First-principles data

## WO2 adspecies on the Si termination of tetragonal WSi2(112)
r2SCAN+rVV10//rev-vdW-DF2 results
remark: the same calculation in rev-vdW-DF2 missed its lab check; the surface itself rearranges
adsorption energy (negative values indicate binding): -6.46 eV
formation energy (reference species: W(s), H2O(g), H2(g)): -1.68 eV